Computed values

HSE predicts that orthorhombic Ni-Ag compound NiAg5 [Cmmm, no. 65] has a lowest q = 0 optical phonon frequency ν_opt (minus sign if imaginary) of 92.80 cm^-1.
HSE gives tetragonal Pt-Rh compound PtRh2 [I4/mmm, no. 139] (remark: doubtful: it includes the strain energy of another functional's geometry) an enthalpy of formation of -0.02 eV atom⁻¹.
GGA-PBEsol gives CuCdAlS3 [Cm] (remark: doubtful) an ε(0) of 9.8.
AM05 gives rhombohedral ordered Mg0.8Zn0.2Se [R-3m, no. 166] a calculated direct band gap of 1.397 eV.
r²SCAN predicts that cubic francium cadmium chloride FrCdCl3 [Pm-3m, no. 221] has a unit-cell edge length a of 5.285 Å, a ρ of 4.970 g cm⁻³, a nearest-neighbor distance averaged over all atoms of 2.861 Å, a min. Cd–1NN distance of 2.642 Å and a first-shell Cd bond distance (max.) of 2.642 Å.
vdW-DF-C09 predicts that tetragonal Rh-Cd-Au-Zn compound Rh2CdAu3Zn6 [I4mm, no. 107] (remark: doubtful: it includes the strain energy of another functional's geometry) has a RhAu2Zn3–RhCd2Zn3 mixing energy (P4/mmm endmembers as reference) of -11.52 meV/atom.
rVV10 gives PH4Br [P4/nmm] (+1.5% shear strain between [100] and [001]) a strain energy Es of 0.137 meV/atom and a shear stress of 0.228 GPa.
TASK gives cubic spinel Ge2SiN4 (+3% biaxial strain in (111), no Poisson relaxation) a calculated direct band gap of 2.390 eV.